{"compound": "Cd3Se4Zn", "space_group": "Cm, no. 8", "method": "DFT (PBEsol)", "remark": "without LO-TO splitting", "ω_max(Γ) [cm⁻¹]": 198}
{"compound": "GeIrPtSi", "space_group": "Pmc2_1, no. 26", "method": "MACE-MPA-0 (machine-learned potential)", "remark": "without LO-TO splitting", "ω_max(Γ) [cm⁻¹]": 369}